MgTa2O6 in #38 / DFT (r2SCAN) / formation energy from the elements -2.90 eV/atom
TaMo in #74 / r²SCAN+SOC / mean atomic volume 16.7 Å³ per atom
TaSn2S2Se4 in #156 / DFT-PBEsol (remark: doubtful: it includes the strain energy of another functional's geometry) / formation energy from the elements -0.46 eV/atom
Lu3TlC in Pm-3m, on the lattice of La3TlC / rev-vdW-DF2 / DOS near EF (about ±0.2 eV) 0.189 states/eV per atom